At the G0W0 from r²SCAN level, RbZnVO4 (P31c) shows a minimum direct band gap Eg (G0W0 on r2SCAN) of 6.36 eV and a difference between the direct and fundamental band gaps (G0W0 from r2SCAN) of 0.00 eV.